* electron-induced heterolytic cleavage TaCl4I → TaCl3I⁺ + Cl⁻ in the gas phase: B2GP-PLYP-D3(BJ)//ωB97X-D3(BJ) (remark: not checked against measurements) thermochemical threshold at 0 K 7.02 eV
* dissociative electron capture by gaseous SO2(OH) to form the SO2⁻ anion and neutral OH: CCSD(T)//ωB97X-D3(BJ) (remark: not checked against measurements) thermochemical threshold at 0 K -0.03 eV
* dissociative electron ionisation of an isolated HfF2Cl molecule giving neutral HfF2, Cl⁺ and 2 outgoing electrons: CCSD(T)//ωB97X-D3(BJ) (remark: not checked against measurements; the spin-orbit correction may lower a closed shell slightly too much) thermochemical threshold at 0 K 17.81 eV
* the gas-phase dissociative ionization e⁻ + AlBr → Al⁺ + Br + 2 e⁻: ωB97M-V//ωB97X-D3(BJ) (remark: not checked against measurements) thermochemical threshold at 0 K 10.19 eV
* gas-phase ion-pair dissociation e⁻ + SnCl3(OCH2CF3) → SnCl2(OCH2CF3)⁺ (rearranged) + Cl⁻ + e⁻: B2GP-PLYP-D3(BJ)//ωB97X-D3(BJ) (remark: not checked against measurements) thermochemical threshold at 0 K 8.18 eV
* gas-phase DEA reaction Re(O)H + e⁻ → ReO + H⁻: ωB97M-V//ωB97X-D3(BJ) (remark: not checked against measurements; a ground state's spin is unsure; lacks the spin-orbit correction) thermochemical threshold at 0 K 2.33 eV
* the gas-phase dissociative ionization e⁻ + SiMe3(nPr) → SiMe2(nPr)⁺ + CH3 + 2 e⁻: B2GP-PLYP-D3(BJ)//ωB97X-D3(BJ) (remark: not checked against measurements) thermochemical threshold at 0 K 9.85 eV
* gas-phase dissociative ionization e⁻ + AlMe(OtBu) → Al(OtBu) + CH3⁺ + 2 e⁻: B2GP-PLYP-D3(BJ)//ωB97X-D3(BJ) (remark: not checked against measurements) thermochemical threshold at 0 K 11.11 eV
* gas-phase dissociative ionization e⁻ + Cu(dmap)2 → Cu(dmap)⁺ + dmap + 2 e⁻, dmap: 1-dimethylamino-2-propoxo: B2GP-PLYP-D3(BJ)//ωB97X-D3(BJ) (remark: not checked against measurements) thermochemical threshold at 0 K 10.94 eV
* gas-phase DEA reaction NiH2 + e⁻ → NiH + H⁻: ωB97M-V//ωB97X-D3(BJ) (remark: not checked against measurements; a ground state's spin is unsure) thermochemical threshold at 0 K 1.19 eV
* gas-phase ion-pair formation e⁻ + Hf(CH2SiMe3)Cl3 → HfCl3⁻ + CH2SiMe3⁺ (rearranged) + e⁻: B2GP-PLYP-D3(BJ)//ωB97X-D3(BJ) (remark: not checked against measurements) thermochemical threshold at 0 K 8.75 eV
* gas-phase dissociative electron attachment e⁻ + GeMe(NH2)3 → GeMe(NH2)2 + NH2⁻: B2GP-PLYP-D3(BJ)//ωB97X-D3(BJ) (remark: not checked against measurements) thermochemical threshold at 0 K 3.10 eV
* dissociative electron capture by gaseous IrF6 to give IrF5⁻ and atomic fluorine: r2SCAN-D4//ωB97X-D3(BJ) (remark: not checked against measurements; includes a large, rough spin-orbit shift) thermochemical threshold at 0 K -0.73 eV
* dissociative electron capture by gaseous NbOCl to give NbCl⁻ and atomic oxygen: ωB97M-V//ωB97X-D3(BJ) (remark: not checked against measurements; a ground state's spin is unsure) thermochemical threshold at 0 K 6.39 eV
* electron-induced cleavage of a free BCl2(NCO) molecule into neutral BCl2, the NCO⁺ fragment ion and 2 outgoing electrons: CCSD(T)//ωB97X-D3(BJ) (remark: not checked against measurements) thermochemical threshold at 0 K 17.35 eV
* gas-phase dissociative ionization e⁻ + NEt2 → CH3CHNCH2CH3 + H⁺ + 2 e⁻, parent molecule: diethylaminyl radical: PBE0-D3(BJ)//ωB97X-D3(BJ) (remark: not checked against measurements) thermochemical threshold at 0 K 14.99 eV
* gas-phase dissociative ionization e⁻ + AsMe2(SMe) → AsMe(SMe)⁺ + CH3 + 2 e⁻: r2SCAN-D4//ωB97X-D3(BJ) (remark: not checked against measurements) thermochemical threshold at 0 K 9.47 eV
* dissociative electron capture by gaseous CrF5 to give CrF4⁻ and atomic fluorine: ωB97M-V//ωB97X-D3(BJ) (remark: not checked against measurements; far from the other functionals) thermochemical threshold at 0 K -2.49 eV
* the gas-phase dissociative electron attachment e⁻ + SnMe3(OSiMe3) → SnMe3⁻ + OSiMe3: r2SCAN-D4//ωB97X-D3(BJ) (remark: not checked against measurements) thermochemical threshold at 0 K 2.59 eV
* the gas-phase dissociative electron attachment e⁻ + CHCl2I → CHClI⁻ + Cl: B2GP-PLYP-D3(BJ)//ωB97X-D3(BJ) (remark: not checked against measurements) thermochemical threshold at 0 K 1.48 eV
* gas-phase dissociative ionization e⁻ + HNsBu2 → CH3CH2CHNHCH(CH3)CH2CH3 + CH3⁺ + 2 e⁻, parent molecule: di-sec-butylamine: r2SCAN-D4//ωB97X-D3(BJ) thermochemical threshold at 0 K 13.17 eV
* the gas-phase dissociative ionization e⁻ + Si(vinyl)F → SiF + C2H3⁺ + 2 e⁻: CCSD(T)//ωB97X-D3(BJ) (remark: not checked against measurements) thermochemical threshold at 0 K 12.28 eV
* gas-phase DEA reaction CoF2(OH) + e⁻ → CoF(OH) + F⁻: ωB97M-V//ωB97X-D3(BJ) (remark: not checked against measurements) thermochemical threshold at 0 K -0.30 eV
* the gas-phase dissociative electron attachment e⁻ + MoCl(NH2) → MoCl⁻ + NH2: CCSD(T)//ωB97X-D3(BJ) (remark: not checked against measurements; a ground state's spin is unsure) thermochemical threshold at 0 K 2.22 eV
* dissociative electron capture by gaseous AlFBr2 to give AlBr2⁻ and atomic fluorine: PBE0-D3(BJ)//ωB97X-D3(BJ) (remark: not checked against measurements) thermochemical threshold at 0 K 3.87 eV
* gas-phase electron-impact dissociative ionization e + C2F3I → C2F3⁺ + I + 2e, parent molecule: trifluoroiodoethylene: r2SCAN-D4//ωB97X-D3(BJ) (remark: a ground state's spin is unsure) thermochemical threshold at 0 K 12.48 eV
* gas-phase dissociative electron attachment e⁻ + MoOCl(OEt) → MoOCl + OEt⁻: CCSD(T)//ωB97X-D3(BJ) (remark: not checked against measurements; some of this molecule's thresholds have a large triples correction) thermochemical threshold at 0 K 2.52 eV
* gas-phase dissociative electron attachment e⁻ + W(OMe)4 → W(OMe)3⁻ + OCH3: ωB97M-V//ωB97X-D3(BJ) (remark: not checked against measurements) thermochemical threshold at 0 K 3.83 eV
* gas-phase electron-impact dissociative ionization e + CH2CHO → C2H3⁺ + O + 2e, parent molecule: vinoxy radical: r2SCAN-D4//ωB97X-D3(BJ) (remark: not checked against measurements) thermochemical threshold at 0 K 14.30 eV
* gas-phase dissociative electron attachment e⁻ + ZrCl3(OPh) → ZrCl2(OPh) + Cl⁻: PBE0-D3(BJ)//ωB97X-D3(BJ) (remark: not checked against measurements) thermochemical threshold at 0 K 1.42 eV
* dissociative electron ionisation of an isolated CoHCl2 molecule giving neutral CoCl2, H⁺ and 2 outgoing electrons: PBE0-D3(BJ)//ωB97X-D3(BJ) (remark: not checked against measurements) thermochemical threshold at 0 K 14.78 eV
* the gas-phase dissociative ionization e⁻ + HfCp2Br2 → HfCp2Br⁺ + Br + 2 e⁻: r2SCAN-D4//ωB97X-D3(BJ) (remark: not checked against measurements) thermochemical threshold at 0 K 9.93 eV